The reaction SnH2* → SnH* + H* (decomposition of an adsorbed fragment; the group's H moves to a surface Ge atom that is bonded to its site) bridging neighbouring atoms of two dimers in one row (Si and Si) on otherwise clean Si0.5Ge0.5(001)-2×1, strained to the lattice of Si (−2.0%) (2.36 nm² cell) was studied in r2SCAN+rVV10 (remark: one random arrangement of the alloy), where its R(H-Ge) in the transition-state geometry, new bond equals 2.13 Å, its transition-state interatomic distance of the Sn–H bond broken in the reaction equals 1.88 Å and its lower bound on ν‡ (imaginary mode, absolute value) equals 253 cm⁻¹.